Simulation summary

B3LYP-D4/C-PCM with no outer waters predicts that aqueous-phase [Ge(C<sub>2</sub>O<sub>4</sub>)(H<sub>2</sub>O)] (distorted trigonal pyramidal, singlet, ligand bound by 2 carboxyl O; ligand, in any protonation state: oxalate) has a bond distance between the germanium centre and the carboxyl O donor atom of 1.961 Å and a bond length R(Ge–OH₂) of 2.108 Å.